First-principles data

Formula  Functional  Remark  log₁₀ of the desorption rate coefficient in s⁻¹ at 200 °C  log₁₀ of the desorption rate coefficient in s⁻¹ at 300 °C  log₁₀ of the desorption rate coefficient in s⁻¹ at 400 °C
CH$_3$Cl_ads on molybdenum (321)  detailed balance with unit sticking on r2SCAN+rVV10//rev-vdW-DF2  the same calculation in rev-vdW-DF2 missed its lab check on binding energies  4.9  6.6  7.8